Compound  System  Method  Remark  ¹¹⁵In NMR quadrupolar coupling parameter C_Q [MHz]  Quadrupole asymmetry parameter η
reduced-density amorphous InGaZnO₄ (ρ = 5.53 g cm⁻³)  In atom (bonded to 5 O and 1 H; to 6 O without the defect; 2.15 Å from the defect) at an O vacancy holding two H (charge 0; as two H on metals; the missing O was bonded to 2 In, 1 Ga and 1 Zn; nearest metals Ga at 1.7 Å, Zn at 2.1 Å, In at 2.5 Å, In at 2.8 Å and Ga at 2.9 Å)  r2SCAN  such values missed their lab check, which had only other elements; a learned potential made the glass  142  0.65